First-principles data

Task: estimate the r²SCAN result for a Hf2Nb2C3(20-1) slab (C2/m, No. 12) (Hf termination above C).
Answer: outer atoms move out from slab middle (Hf) -0.18 Å

Q: What does r²SCAN give for the (001) surface of Ta2Ge (Pnma) (ending in Ta over Ge)?
A: The outer atoms move out from slab middle (Ta) is -0.42 Å.

Q: What does r²SCAN+U give for a Dy2Co(SO4)2(TeO3)2(010) slab (P-1, No. 2) (O termination above O and OTe)?
A: The outer atoms move out from slab middle (O) is -0.13 Å.

Task: estimate the r²SCAN+rVV10 result for the (40-1) surface of TiGeTe6 (C2/m) (ending in Te over half a plane of Te, Te, half a plane of Te and Te).
Answer: outer atoms move out from slab middle (Te) -0.01 Å

Q: What does r²SCAN give for an AgCu2SbS4(102) slab (I-42m, No. 121) (AgCu2SbS4 termination above AgCu2SbS4)?
A: The outer atoms move out from slab middle (Ag) is -0.47 Å and the outer atoms move out from slab middle (Sb) is 0.20 Å.

Q: What does r²SCAN+rVV10 give for a Sb2S3(001) slab (P-1, No. 2) (S termination above S and Sb)?
A: The outer atoms move out from slab middle (S) is 0.00 Å.

Task: estimate the r²SCAN result for the (010) surface of LiLa2ReO6 (P21/c) (ending in O over O).
Answer: outer atoms move out from slab middle (O) -0.23 Å

Q: What does r²SCAN+rVV10 give for the (100) surface of Tl2Au2P2Se6 (C2/m) (ending in Se over Tl)?
A: The outer atoms move out from slab middle (Se) is -0.04 Å.

Task: estimate the r²SCAN result for a HfCuSi2(102) slab (P4/nmm, No. 129) (CuSi termination above Hf).
Answer: outer atoms move out from slab middle (Si) -0.16 Å and outer atoms move out from slab middle (Cu) -0.03 Å

Task: estimate the r²SCAN result for a L10 NiCu(101) slab (P4/mmm, No. 123) (NiCu termination above NiCu).
Answer: outer atoms move out from slab middle (Ni) -0.04 Å and outer atoms move out from slab middle (Cu) 0.01 Å

Q: What does r²SCAN give for an orthorhombic MgSnN2(010) slab (MgSnN2 termination above MgSnN2, pattern: 2 of 2 that end so)?
A: The outer atoms move out from slab middle (N) is -0.02 Å, the outer atoms move out from slab middle (Sn) is -0.18 Å and the outer atoms move out from slab middle (Mg) is -0.12 Å.

Task: estimate the r²SCAN+rVV10 result for an In2SbAs(112) slab (P-4m2, No. 115) (In2SbAs termination above In2SbAs).
Answer: outer atoms move out from slab middle (In) -0.52 Å, outer atoms move out from slab middle (Sb) 0.39 Å and outer atoms move out from slab middle (As) 0.15 Å

Q: What does r²SCAN give for a FeB2(100) slab (Pnma, No. 62) (2 B termination above Fe)?
A: The outer atoms move out from slab middle (B) is -0.19 Å.

Q: What does r²SCAN give for the (100) surface of elpasolite Cs2NaBiF6 (Fm-3m) (ending in half a plane of Cs2F2 over NaBiF4)?
A: The outer atoms move out from slab middle (F) is 0.04 Å and the outer atoms move out from slab middle (Cs) is -0.13 Å.

Task: estimate the r²SCAN result for a Sr2Ge3O8(31-1) slab (C2/m, No. 12) (O termination above O and Ge).
Answer: outer atoms move out from slab middle (O) -0.04 Å

Q: What does r²SCAN+rVV10 give for a Bi8Se3(01-12) slab (R-3m, No. 166) (half a plane of Se termination above Bi)?
A: The outer atoms move out from slab middle (Se) is -0.32 Å.

Task: estimate the r²SCAN result for a VPd3(111) slab (Pm-3m, No. 221) (VPd3 termination above VPd3).
Answer: outer atoms move out from slab middle (Pd) 0.03 Å and outer atoms move out from slab middle (V) -0.13 Å

Q: What does r²SCAN give for a BaSrTi2O6(101) slab (P4/mmm, No. 123) (half a plane of BaO termination above TiO2)?
A: The outer atoms move out from slab middle (O) is -0.14 Å and the outer atoms move out from slab middle (Ba) is 0.11 Å.

Task: estimate the r²SCAN result for a LiCa2InGe2(100) slab (Pnma, No. 62) (LiCa termination above CaIn).
Answer: outer atoms move out from slab middle (Li) -0.17 Å and outer atoms move out from slab middle (Ca) -0.13 Å

Task: estimate the r²SCAN+U result for a double perovskite Ba2NiWO6(110) slab (2 O termination above Ba2NiWO2).
Answer: outer atoms move out from slab middle (O) -0.09 Å

Q: What does r²SCAN give for a CoTi2S4(201) slab (C2/m, No. 12) (S termination above Ti, S and Co)?
A: The outer atoms move out from slab middle (S) is 0.01 Å.

Task: estimate the r²SCAN result for a Ca3GeN3(01-12) slab (R-3, No. 148) (Ca termination above N).
Answer: outer atoms move out from slab middle (Ca) -0.13 Å

Q: What does r²SCAN+rVV10 give for a CdZnTe2(010) slab (Cm, No. 8) (CdZnTe2 termination above CdZnTe2)?
A: The outer atoms move out from slab middle (Zn) is -0.61 Å and the outer atoms move out from slab middle (Cd) is -0.52 Å.

Q: What does r²SCAN give for the (110) surface of SbP2O6 (Cmcm) (ending in SbO over O)?
A: The outer atoms move out from slab middle (Sb) is -0.08 Å and the outer atoms move out from slab middle (O) is 0.07 Å.